1. amorphous InGaZnO4 (cooled at 270 K/ps), Zn atom (neighbours O at 1.98, 2.05, 2.09 and 2.33 Å; H at 1.74 Å; nearest metal In at 3.10 Å; 1.74 Å from the defect) at interstitial H (charge -1; as H on metal; nearest metals Zn at 1.7 Å, In at 2.0 Å, Zn at 2.1 Å, Ga at 2.7 Å and Ga at 3.4 Å): r2SCAN ΔSCF (remark: not checked against measurements; a learned potential made the glass; usually not the lowest form at this charge; without the cell's charged background, about 0.2 eV higher per unit of positive charge) Zn 2p binding energy relative to the average for zinc in the defect-free film 0.23 eV
2. B1 YAs, r2SCAN structure: r2SCAN product of bulk resistivity and electron mean free path, ρ₀λ, for constant mean free path 103 ×10⁻¹⁶ Ω m²
3. hydroxyl-terminated monoclinic-phase HfO2(001) carrying 7.6 bridging OH groups per nm², after 7.6 OH groups per nm² were each replaced by one F, 1.05 nm² cell: r2SCAN+rVV10 number of back bonds broken in the simulation cell 0.0
4. hexagonal La2O3 (P-3m1), Y-for-La substitution (YLa), in its lowest form at each charge: DD-r2SCAN (remark: the supercell may bias an open shell's anisotropy; not checked against measurements) dΔE_f/dε for (001) in-plane biaxial strain (positive in tension), q = +1, εF = 0 at the VBM 24 meV/%, strain derivative of the defect formation energy for uniaxial stress along [100] (tensile strain positive), charge state +1, EF at the VBM, minimum over defect orientations -9 meV/%, max ∂E_form/∂ε for [100] uniaxial stress, tension positive, maximum taken over orientations, charge state q = +1, εF = VBM 16 meV/%
5. SiI* + * → I* + Si* on Cu(111), with * a surface site: RPBE//rev-vdW-DF2 (remark: not checked against measurements) energy change of the surface reaction, each species adsorbed on its own 0.10 eV
6. the reaction CCHCHCO* → CHCHC* + CO* on Rh(211): harmonic transition-state theory on rev-vdW-DF2 (remark: this method missed its lab check on barriers) log₁₀ of the forward rate constant kf (s⁻¹) at 200 °C 11.3, log₁₀ of the forward rate constant kf (s⁻¹) at 300 °C 11.8, log₁₀ of the forward rate constant kf (s⁻¹) at 400 °C 12.1, lg(k_rev/s⁻¹) at 300 °C, site-normalised, unit coverages 1.7
7. ZnTe (F-43m), Te vacancy at the (111) intrinsic stacking fault, charge 0: PBEsol on r2SCAN geometries (remark: not checked against measurements; a lower structure may be missing) ΔE_seg (site adjacent to the fault plane, nearest position, negative = segregation favored) -0.003 eV
8. electron-induced dipolar dissociation of gaseous AlCl3(CO) into Cl⁻ and AlCl2(CO)⁺: CCSD(T)//ωB97X-D3(BJ) (remark: not checked against measurements) thermochemical threshold at 0 K 8.57 eV
9. isolated C⁰–Co⁰ atom pair, lowest electronic state found, relative to the separate atoms: scalar-relativistic CCSD(T) (remark: not checked against measurements) E_int at R = 0.8 Å 48.08 eV, E_int at R = 0.9 Å 25.01 eV, E_int at R = 1 Å 12.29 eV, E_int at R = 1.1 Å 4.954 eV, E_int at R = 1.2 Å 0.666 eV, E_int at R = 1.3 Å -1.730 eV
10. pristine MgO(100), Al atom (bonded to 3 Cl, and to O of the surface) of intact adsorbed AlCl3, coverage 0.71 per nm²: r2SCAN ΔSCF on r2SCAN+rVV10 geometries (remark: not checked against measurements) Al 2p3/2 CLS relative to Al coordinated to 3 Cl in an isolated AlCl3 molecule -3.32 eV, initial-state Al 2p3/2 chemical shift referenced to Al bonded to 3 Cl atoms in the free AlCl3 molecule -2.26 eV, final-state term of ΔBE(Al 2p3/2) vs. gas-phase AlCl3 (reference Al bonded to 3 Cl) -1.06 eV
11. one W atom on free-standing monolayer 1H-MoS2 with one S vacancy in the top face, under 2% biaxial tensile strain: rev-vdW-DF2 on r2SCAN+rVV10 geometries (remark: not checked against measurements) penetration barrier from above, relative to the landing site 2.41 eV, crossing barrier from the lower face to the upper face, with the landed adatom as initial state 2.03 eV, permeation barrier across the sheet, referenced to the lowest-energy site 2.44 eV
12. zinc-blende Si0.5Ge0.5, F in an interstitial position (F(i)), an ordered alloy, charge 0, spin 1/2, about Cs symmetry, nucleus: Ge with 1 F at 2.20 Å and 3 Si at 2.36 Å, with the most spin: r2SCAN on HSE06 geometries (remark: this charge is never the stable one; the isotropic part lacks core polarization) isotropic ⁷³Ge hyperfine constant -75.5 MHz, ⁷³Ge axial hyperfine parameter b (defined by A∥ = a + 2b) -15.8 MHz
13. the reaction Ta(CH3)4Cl* → Ta(CH3)3Cl* + CH3* on Al-terminated Al3Ta(110): r2SCAN+rVV10//rev-vdW-DF2 (remark: the same calculation in rev-vdW-DF2 missed its lab check; the barrier may be too low, as DFT didn't follow the whole path) forward barrier Ea,fwd, referenced to the adsorbed reactant 0.05 eV
14. (100) facet of HfF4, reaction Hf* + F* + Hacac(g) → Hf(acac)* + HF(g) at a top Hf atom (originally bonded to 6 F), 1.52 nm² cell: ωB97M-V//r2SCAN+rVV10 (remark: not checked against measurements) ligand uptake energy (negative = exothermic) -1.35 eV
15. otherwise H-covered Si(001)-2×1, band of the symmetric C-H stretch of CH3 bonded to Ge (one mode per cell) at the reacting site after the step SiH3CH3(g) → SiH3* + CH3* (at neighbouring atoms of two dimers in one row (bare Ge and bare Ge)), 2.4 nm² cell: r2SCAN+rVV10 (remark: not checked against measurements; this method's intensities are noisy on Si and Ge, and weak ones by twofold or more; the product may have lower forms) infrared band strength per cell for out-of-plane polarisation 2.1 km/mol
16. rutile TiO2, (110) film strained 25% of the way to the lattice of WO2, space group Imma: LDA (remark: not checked against measurements) strain energy E_strain relative to the zero-stress cell 14.1 meV per formula unit, average in-plane normal stress (positive in tension) 0.2 GPa, in-plane strain imposed via the basal lattice parameter (positive = tensile) 1.69 %, in-plane strain εc imposed through lattice constant c (tensile > 0) -1.41 %